DFT results

ZrTiSe4 (P-4m2), at 3 GPa | PBE (remark: doubtful) | electronic density of states near the Fermi level (within about 0.2 eV): 0.117 states/eV per atom
orthorhombic NbCrN2 (Pmm2) | WC | electronic density of states near the Fermi level (within about 0.2 eV): 0.457 states/eV per atom | average vF: 2.698 10⁵ m/s
tetragonal LiAgSnSb2 (P-4m2) | PBE | electronic density of states near the Fermi level (within about 0.2 eV): 0.167 states/eV per atom
rhombohedral ordered Ge0.875Si0.125 (R3), [0001]–[1-100] shear strain: +1.5% | GFN1-xTB (tight binding) | electronic density of states near the Fermi level (within about 0.2 eV): 0.143 states/eV per atom | energy difference ΔE with respect to the unstrained lattice: 0.615 meV atom⁻¹ | shear component of the stress tensor: 0.595 GPa
trigonal Cu2HgSiO4 (P-3m1) | RPBE (remark: doubtful: the run may have ended in a false, metastable or unconverged electronic or spin state) | electronic density of states near the Fermi level (within about 0.2 eV): 0.495 states/eV per atom | max. atomic spin moment ms: 0.000 μB
orthorhombic chromium tetraboride (Immm) | revTPSS | electronic density of states near the Fermi level (within about 0.2 eV): 0.097 states/eV per atom
bcc Fe (Im-3m) | PBEsol | electronic density of states near the Fermi level (within about 0.2 eV): 0.964 states/eV per atom | average vF: 3.973 10⁵ m/s | spin polarization P close to the Fermi level: 46.92 % | max. atomic spin moment ms: 2.225 μB [expt.: ordered moment 2.175 μB (α, for Fe, 300 K, spin moment)]
orthorhombic ordered PdGe0.5Si0.5 (Pmn2_1), +3% uniaxial deformation along [010] | PBE | electronic density of states near the Fermi level (within about 0.2 eV): 0.255 states/eV per atom | energy difference ΔE with respect to the unstrained lattice: 4.564 meV atom⁻¹ | axial stress under uniaxial loading (tensile positive): 2.987 GPa